According to r2SCAN+rVV10, HF/β-Si3N4(0001) with 6.0 NH2 and 6.0 NH per nm² (coverage 0.67 per nm², intact) has a shortest F-H···N hydrogen bond length, from adsorbate H to acceptor N of 1.47 Å and a largest F-H bond length change, adsorbed minus free molecule of 0.103 Å. According to rev-vdW-DF2, the surface reaction HBr(ads) → Br(ads) + H(ads) on Si-terminated NbSi2(10-12) (remark: not checked against measurements) has a reaction energy with each species adsorbed separately of -1.76 eV. At the RPBE on r2SCAN geometries level, the cobalt–vacancy pair moving on the nitrogen sublattice in TiTaN2 (I41/amd, No. 141) (an ordered alloy) (remark: not checked against measurements) shows a vacancy–solute binding energy, positive for attraction of 0.31 eV. At the hybrid DFT (HSE06) level, a nitrogen dopant on an oxygen site (N_O) in baddeleyite-type HfO2 (on the O site with 3 Hf neighbours at a mean 2.08 Å, net spin 1 μB at charge +2 and 0 μB at charge +1, in a metastable form at charge +1) (remark: it has rearranged away from the named sites; one charge is never the lowest (negative U); such values missed their lab check) shows a relaxation energy in charge state +2, from the equilibrium geometry of charge state +1 of 1.72 eV, a Huang–Rhys factor on the q = +2 potential energy surface, starting from the q = +1 structure of 67, a ħω_eff, charge state q = +2, along the +2/+1 configuration coordinate of 23 meV, a relaxation energy in charge state +1, from the equilibrium geometry of charge state +2 of 1.33 eV, a Huang–Rhys factor on the q = +1 potential energy surface, starting from the q = +2 structure of 47 and a ħω_eff, charge state q = +1, along the +2/+1 configuration coordinate of 24 meV. At the ωB97M-V//PBE0-D3(BJ) level, the gas-phase reaction Ca(NEt2)2 → CaH(NEt2) + EtN=CHMe (remark: not checked against measurements) shows an enthalpy change of the reaction at 298 K of 152.7 kJ/mol, a ΔG (298 K, 1 bar) of 95 kJ/mol, a ΔG (500 K, 1 bar) of 53 kJ/mol and a ΔG (700 K, 1 bar) of 10 kJ/mol. According to hybrid DFT (HSE06), a tantalum dopant on a hafnium site (Ta_Hf) in ordered Hf0.5Zr0.5O2 (Pc, No. 7) (an ordered alloy, in its lowest form at each charge) (remark: not checked against measurements) has a (+/0) charge transition level above the VBM of 4.67 eV, a pressure dependence of the (+1/0) level above E_V, d(E_T − E_V)/dP of 11 meV/GPa and a linear pressure coefficient of E_CBM − ε(+1/0) of 0 meV/GPa. According to transition-state theory on optB88-vdW//r2SCAN+rVV10, the reaction Si-H* + aniline → Si-NHPh* + H2 on dimerized Si(100)-(2×1) slab bearing one OH per dimer along one side of the row and one H per dimer along the other (1.18 nm² cell, gas at 10 Pa) (remark: r2SCAN+rVV10 missed its lab check on sticking probabilities; with estimated vibrations) has a log10 of the rate constant from the adsorbed state in s⁻¹ at 250 °C of -3.9. According to r2SCAN on HSE06 geometries, substitutional Tc on the Ga site in InGaZnO4 (P2/m, #10) (Ga and Zn ordered in rows, charge +3, spin 1/2, about Cs symmetry, nucleus: Zn with 4 O at 1.91 to 2.07 Å, 3.34 Å from the atom with the most spin, mean of 2 alike) has an eQV_zz/h (⁶⁷Zn) of 14.9 MHz and a net spin within the atom's Voronoi cell of 0.001 electrons. At the DFT-PBEsol level, pseudomorphic iridium on palladium (100) (remark: the same calculation in r2SCAN+rVV10 missed its lab check on wetting) shows an energy cost per film atom of growing monolayer 1 from strain-free bulk metal (negative when wetting is favoured) of 0.89 eV, a layer 2 addition energy per atom, relative to the equilibrium bulk metal of -0.18 eV, a layer 3 addition energy per atom, relative to the equilibrium bulk metal of 0.02 eV, a surface energy change Δγ at 1 ML, with the film metal referenced to its bulk of 1.90 J/m², an adsorption energy per atom of the first monolayer, free-atom reference (positive = exothermic) of 7.48 eV and an energy per atom to bury the first monolayer beneath the top substrate layer of -0.60 eV. At the LAK on r2SCAN geometries level, an In atom (bonded to 6 O at 2.10 to 2.57 Å) in amorphous In-Zn-O with In:Zn = 1:3 (defect-free, quenched sample 1) (remark: such values missed their lab check, which had only other elements; a learned potential made the glass) shows a quadrupole coupling constant C_Q of ¹¹⁵In of 245 MHz. According to PBEsol on r2SCAN+rVV10 geometries, a vacancy of Li at the 180° domain wall on (11-20) in R3c LiNbO3 (the Y wall, charge -1, defect at (0.25, 0.25, 0.25) of the non-polar parent's rhombohedral cell, one defect per 82 Å² of wall) (remark: not checked against measurements; uncorrected for its images' field, which can attract the wall) has an energy barrier for the DW to step through the point defect, easy direction of motion of 0.087 eV, a domain-wall step barrier through the defect, harder direction of 0.137 eV, a largest overall uphill energy for the domain wall to get past the defect, easier of the two directions of 0.263 eV and a highest overall energy barrier for domain-wall motion past the defect in the harder direction of 0.267 eV. At the r2SCAN+rVV10 level, the reaction O-H* + MoCp2H2 → O-MoH(C5H5)2* + H2 (MoCp2H2 = bis(cyclopentadienyl)dihydridomolybdenum) at a full inhibitor layer of bis(dimethylamino)dimethylsilane (bound by SiMe2(NMe2)2 + H* → SiC4H12N* + C2H7N; 2.1 per nm²) on a-SiO2 with a surface OH coverage of 4.1 per nm² (1.45 nm² cell) (remark: a spectator ligand has slipped on or left its metal; an unconfirmed saddle; one patch of a glass that a learned potential made; the slab has a lower form) shows a net Bader charge of the reacting O atom at the TS of -1.45 e and a net Bader charge of the reacting Mo atom at the TS of 1.47 e.